Simulation summary

Within HSE with exact exchange tuned to Koopmans' condition for each design, a hole carrier in the corundum phase of Ga2O3 with applied lattice strains of +0.7% and 0% is found to have a polaron self-trapping energy of 0.698 eV, an activation energy for hopping of 0.111 eV, an optical depth of the trap of 2.28 eV and a residual energy after hole removal of 0.000 eV.